Calculated properties

crystal, system, method, remark, result
elementary step *SiO → *O + *Si on the Al-terminated (001) surface of θ-phase CuAl2, -, harmonic transition-state theory on r²SCAN+rVV10//rev-vdW-DF2, the same calculation in rev-vdW-DF2 missed its lab check on barriers, "decadic logarithm of the forward rate coefficient in s⁻¹ at 200 °C 7.4; decadic logarithm of the forward rate coefficient in s⁻¹ at 300 °C 8.4; decadic logarithm of the forward rate coefficient in s⁻¹ at 400 °C 9.1; log10 of the reverse rate constant in s⁻¹ at 300 °C, per site at unit coverages -3.8; log10 of the reaction probability per gas-surface collision at 300 °C 0.0"
the reaction RuO(Me-amd)* → Ru(Me-amd)* + O* on Ru(10-11), "Me-amd: N,N'-dimethylacetamidinate", harmonic transition-state theory on rev-vdW-DF2, this method missed its lab check on barriers, "decadic logarithm of the forward rate coefficient in s⁻¹ at 200 °C 9.5; decadic logarithm of the forward rate coefficient in s⁻¹ at 300 °C 10.1; decadic logarithm of the forward rate coefficient in s⁻¹ at 400 °C 10.6; log10 of the reverse rate constant in s⁻¹ at 300 °C, per site at unit coverages 9.9"
reaction Ti(N(CH3)2)* + H* → Ti* + HN(CH3)2* on Si-terminated C54-TiSi2(111), -, harmonic transition-state theory on optB88-vdW//rev-vdW-DF2, "the same calculation in rev-vdW-DF2 missed its lab check on barriers; only an estimate, as no saddle converged", "log10 of the forward rate constant in site⁻¹ s⁻¹ at 200 °C and unit coverages -1.5; log10 of the forward rate constant in site⁻¹ s⁻¹ at 300 °C and unit coverages 1.0; log10 of the forward rate constant in site⁻¹ s⁻¹ at 400 °C and unit coverages 2.8; log10 of the reverse rate constant in s⁻¹ at 300 °C, per site at unit coverages 9.5"
"cleavage of hydrogen from surface-bound H2O, with OH and H both staying adsorbed, on NiSi2(111) terminated by silicon", -, harmonic transition-state theory on rev-vdW-DF2, this method missed its lab check on barriers, "decadic logarithm of the forward rate coefficient in s⁻¹ at 200 °C 8.6; decadic logarithm of the forward rate coefficient in s⁻¹ at 300 °C 9.2; decadic logarithm of the forward rate coefficient in s⁻¹ at 400 °C 9.7; log10 of the reverse rate constant in s⁻¹ at 300 °C, per site at unit coverages -1.2; log10 of the reaction probability per gas-surface collision at 300 °C -3.8"
reaction Ni(dmap)* → Ni(CH3N(CH3)CH2C(CH3)O)* + H* on Ni/Si-terminated NiSi(111), dmap: 1-dimethylamino-2-propoxide, harmonic transition-state theory on rev-vdW-DF2, "this method missed its lab check on barriers; the barrier may be too low, as DFT didn't follow the whole path", "decadic logarithm of the forward rate coefficient in s⁻¹ at 200 °C -4.5; decadic logarithm of the forward rate coefficient in s⁻¹ at 300 °C -1.3; decadic logarithm of the forward rate coefficient in s⁻¹ at 400 °C 0.9; log10 of the reverse rate constant in s⁻¹ at 300 °C, per site at unit coverages 1.1"
reaction MoF* + H* → Mo* + HF* on Si-terminated tetragonal MoSi2(112), -, harmonic transition-state theory on optB88-vdW//rev-vdW-DF2, "the same calculation in rev-vdW-DF2 missed its lab check on barriers; the saddle is only one stage's, and another may be higher; DFT didn't follow the whole path", "log10 of the forward rate constant in site⁻¹ s⁻¹ at 200 °C and unit coverages -9.5; log10 of the forward rate constant in site⁻¹ s⁻¹ at 300 °C and unit coverages -5.5; log10 of the forward rate constant in site⁻¹ s⁻¹ at 400 °C and unit coverages -2.7; log10 of the reverse rate constant in s⁻¹ at 300 °C, per site at unit coverages 12.4"
conversion of adsorbed Ir(acac)2 and adsorbed O to adsorbed Ir(CH3C(O)CC(CH3)O)(acac) and adsorbed OH on Ir(111), acac: acetylacetonate, harmonic transition-state theory on optB88-vdW//rev-vdW-DF2, "the same calculation in rev-vdW-DF2 missed its lab check on barriers; the barrier may be too low, as DFT didn't follow the whole path", "log10 of the forward rate constant in site⁻¹ s⁻¹ at 200 °C and unit coverages -4.1; log10 of the forward rate constant in site⁻¹ s⁻¹ at 300 °C and unit coverages -1.3; log10 of the forward rate constant in site⁻¹ s⁻¹ at 400 °C and unit coverages 0.7; log10 of the reverse rate constant in s⁻¹ at 300 °C, per site at unit coverages -3.8"
H transfer from adsorbed cyclo[CH2CHCHCHCHCHCHCH] to the Si-terminated PtSi(011) surface (indexed with b < a < c) to form adsorbed cyclo[CCH2CHCHCHCHCHCH], -, harmonic transition-state theory on r²SCAN+rVV10//rev-vdW-DF2, the same calculation in rev-vdW-DF2 missed its lab check on barriers, "decadic logarithm of the forward rate coefficient in s⁻¹ at 200 °C 2.9; decadic logarithm of the forward rate coefficient in s⁻¹ at 300 °C 4.8; decadic logarithm of the forward rate coefficient in s⁻¹ at 400 °C 6.2; log10 of the reverse rate constant in s⁻¹ at 300 °C, per site at unit coverages -0.2"